| formula | system | theory | result |
|---|---|---|---|
| Ce-doped monoclinic Hf0.5Zr0.5O2 (P21/c) with 6.25% of cation sites substituted | clamped to the polar phase's (111) plane at +1% biaxial strain, in its own lowest orientation, one quasi-random Hf15Zr15Ce2O64 cell | r2SCAN+rVV10 | average Born effective charge of Ce 5.61 e; average Born effective charge of Hf 5.24 e; average Born effective charge of Zr 5.30 e; average Born effective charge of O -2.65 e |
| polar orthorhombic (Pca21) HfO2 with Ce on 12.5% of the cation sites, with the dopants filling adjacent cation planes in turn, normal to the polar phase's a axis | stress-free, Hf28Ce4O64 cell | r2SCAN+rVV10 | average Born effective charge of Ce 5.48 e; average Born effective charge of Hf 5.27 e; average Born effective charge of O -2.65 e |